DFT results

transition-state theory on optB88-vdW//r²SCAN+rVV10 gives the reaction O-H* + TiCl4 → O-TiCl3* + HCl on methylated amorphous SiO2 (a model of SiOCH), with 2.8 Si-CH3 and 1.4 OH per nm² (1.45 nm² cell, gas at 10 Pa) (remark: not checked against measurements; one patch of a glass that a learned potential made; the slab may have a lower form) a −kB d ln k_des/d(1/T) of the gaseous product at 250 °C of 0.32 eV and a common logarithm of k_des in s⁻¹ for the volatile product at 250 °C of 11.3.

transition-state theory on ωB97M-V//r²SCAN+rVV10 predicts that the reaction O-H* + HfCp2Me2 → O-Hf(C5H5)2Me* + CH4 (HfCp2Me2 = bis(cyclopentadienyl)dimethylhafnium) on OH-terminated amorphous HfO2 (6.7 OH nm⁻²) (1.19 nm² slab cell, gas phase at 10 Pa) (remark: not checked against measurements; one patch of a glass that a learned potential made) has a −kB d ln k_des/d(1/T) of the gaseous product at 250 °C of 0.23 eV and a common logarithm of k_des in s⁻¹ for the volatile product at 250 °C of 10.7.